{"compound": "Σ7 (111) twist grain boundary in fcc Cu", "method": "DFT-r2SCAN", "shortest Cu–Cu interatomic distance [Å]": 2.35}